Computed values

* TaVO5 (space group P2/m): r2SCAN+rVV10 computed smallest direct gap 1.255 eV